Computed values

* Ga4Al4N2As5P (space group Cm): DFT (PBE) formation energy referenced to the Cm phases of Ga2Al2NP3 and Ga2Al2NAs3 10.63 meV atom⁻¹